iron bismuth tin oxide FeBi₂SnO₆ (P2₁/c, monoclinic), (010)-oriented surface, 9.0 Å film
functional: HSE12s
computed band-gap energy: 3.27 eV

CdO (Fm-3m), (001) surface, 7.1 Å film
functional: SOGGA
computed band-gap energy: 0.00 eV
experiment: bulk CdO (Fm-3m): optical gap 2.1 eV (mostly optical data, may exceed electronic gap)

D03 Ta3W (Fm-3m), (110) surface, 4.6 Å film
functional: DFT-HSE06
computed band-gap energy: 0.00 eV

scandium iridium ruthenium arsenide ScIrRuAs₂ (F222, orthorhombic)
functional: DFT-HSE06
computed band-gap energy: 0.00 eV